Computed values

hybrid DFT (HSE06) gives CdMn2TiO6 in R3 a calculated band gap E_g of 1.86 eV.
DFT (r2SCAN) gives Ge2 Pd7 Zr1 in I4/mmm a single-crystal elastic constant C11 of 231 GPa, a single-crystal elastic constant C12 of 150 GPa, a single-crystal elastic constant C13 of 125 GPa, a single-crystal elastic constant C33 of 237 GPa, a single-crystal elastic constant C44 of 61.6 GPa and a single-crystal elastic constant C66 of 84.2 GPa.
DFT (r2SCAN) gives Fe2 Sn1 Ta1 in Fm-3m a mean net atomic charge of Fe from Bader analysis of -0.39 e, a mean net atomic charge of Ta from Bader analysis of 0.86 e and a mean net atomic charge of Sn from Bader analysis of -0.08 e.
DFT (r2SCAN) gives B2 Ba1 La1 O6 in C2/c (remark: metallic, and in good metals electrons carry most of the heat) a B/G ratio of 3.69, a longitudinal elastic wave velocity (v_l) of 4.75 km/s, a sound velocity v_T (shear mode) of 2.12 km/s, an average sound speed v_avg of 2.39 km/s, a Debye temperature of 291 K and a κ_ph,min of 0.84 W m-1 K-1.
r2SCAN+rVV10 gives C15H19NO2S in P-1 a ΔH_f of -0.13 eV per atom.
r2SCAN+rVV10 gives Ag3 Br4 in I4_1/amd a mean net atomic charge of Ag from Bader analysis of 0.57 e and a mean net atomic charge of Br from Bader analysis of -0.43 e.
DFT (r2SCAN) gives N1 Sc3 Si1 in P4/mbm a logarithmic derivative of the magnetic moment with respect to volume of 3.05 and a bulk modulus (K) of 123 GPa.
DFT (r2SCAN) predicts that Ca5Pt2Au in I4/mcm has a hyperbolic window width of 0.00 eV and an average interband ε₂ between 800 and 2500 nm of 29.
hybrid DFT (HSE06) predicts that Hg1 I6 Ta1 in C2/m has a largest absolute integrated magnetization in any Ta atomic sphere of 0.50 Bohr magnetons.
r2SCAN+rVV10 gives CsIrP in P4/nmm a CIE L* of 59, a CIELAB a* of 1, a b* coordinate in CIELAB colour space of -12 and a C* (CIELAB color) of 12.
r2SCAN+rVV10 shifted to the HSE06 gap predicts that C11H8N2 in Cc has a long-wavelength index of refraction of 1.94, an optical permittivity ε_opt of 3.76, a refractive index at 589 nm of 2.04, an optical birefringence (λ → ∞) of 0.465, a birefringence at 589 nm of 0.564 and an Abbe number V_d of 12.
DFT (r2SCAN) gives Fe2 Ga3 Sr1 in Cmcm a single-crystal elastic constant C11 of 131 GPa, a single-crystal elastic constant C12 of 40.0 GPa, a single-crystal elastic constant C13 of 28.3 GPa, a single-crystal elastic constant C22 of 146 GPa, a single-crystal elastic constant C23 of 52.8 GPa and a single-crystal elastic constant C33 of 181 GPa.
r2SCAN+U predicts that NaLi2UCl6 in R3 has a valence-band separation E_v1 − E_v2 within the VBM spin channel of 0.00 eV.
DFT (r2SCAN) gives Ag2 Pd3 Y3 in P6_3/mcm a maximum ρλ over the transport axes of 23.7 ×10⁻¹⁶ Ω m².
r2SCAN+U gives Ge1 Hf1 Mo1 O6 in P4_2nm an electric field gradient (EFG) V_zz at hafnium nuclei of 16.0 ×10²¹ V/m², an electric field gradient asymmetry η at the hafnium nucleus of 0.10, a magnitude of C_Q(Hf) of 1307 MHz, a highest-frequency Hf NQR line of 280 MHz, an electric field gradient (EFG) V_zz at germanium nuclei of 1.75 ×10²¹ V/m² and an electric field gradient asymmetry η at the germanium nucleus of 0.17.
DFT (r2SCAN) gives Ag1 Y1 Zn3 in Cmcm a mean atoms-in-molecules (AIM) basin volume for Y of 17.2 Å3, a mean atoms-in-molecules (AIM) basin volume for Ag of 22.7 Å3 and a mean atoms-in-molecules (AIM) basin volume for Zn of 17.7 Å3.
r2SCAN+rVV10 predicts that La2 P1 S1 in R-3m has a Fermi-level DOS projected onto La 5d orbitals (per eV per La atom) of 0.54, a Fermi-level DOS projected onto La 4f orbitals (per eV per La atom) of 0.092, a Fermi-level DOS projected onto P 3p orbitals (per eV per P atom) of 0.066 and a Fermi-level DOS projected onto S 3p orbitals (per eV per S atom) of 0.054.
DFT (r2SCAN) gives La1 Mg3 Ni1 in P2_1/m (remark: metallic, and in good metals electrons carry most of the heat) a B/G ratio of 2.64, a longitudinal elastic wave velocity (v_l) of 4.18 km/s, a sound velocity v_T (shear mode) of 2.10 km/s, an average sound speed v_avg of 2.35 km/s, a Debye temperature of 247 K and a κ_ph,min of 0.58 W m-1 K-1.
DFT (r2SCAN) predicts that Co2 Ge2 Th1 in I4/mmm has a N(E_F) with SOC of 0.51 per eV per atom.
DFT (r2SCAN) predicts that Ba5 Ga5 Ge1 in P-6m2 has an electric field gradient (EFG) V_zz at germanium nuclei of -0.63 ×10²¹ V/m², an electric field gradient asymmetry η at the germanium nucleus of 0.00, a magnitude of C_Q(Ge) of 2.98 MHz and a highest-frequency Ge NQR line of 0.497 MHz.
DFT (r2SCAN) gives Ca1 Se4 Y3 in Cmmm a CIE L* of 66, a CIELAB a* of 21, a b* coordinate in CIELAB colour space of 61 and a C* (CIELAB color) of 64.
r2SCAN+rVV10 predicts that Ga1 P1 S1 Se3 in P1 has an electric field gradient (EFG) V_zz at sulfur nuclei of 17.6 ×10²¹ V/m², an electric field gradient asymmetry η at the sulfur nucleus of 0.83, a magnitude of C_Q(S) of 29.5 MHz and a highest-frequency S NQR line of 16.4 MHz.
r2SCAN+rVV10 predicts that Eu1 Se3 Sr2 in P-3m1 has a Drude plasma energy ħΩ_p of 0.48 eV, a r.m.s. Fermi speed of 1.82 ×10⁵ m/s, a product of electrical resistivity ρ and carrier mean free path λ of 602 ×10⁻¹⁶ Ω m², a min. plasma freq. of 0.43 eV, a maximum Drude plasma frequency of 0.50 eV and a resistivity–mean free path product along the best axis of 525 ×10⁻¹⁶ Ω m².
DFT (r2SCAN) predicts that Nb3 Ru4 Sn1 in Pmma has a N(E_F) with SOC of 0.85 per eV per atom.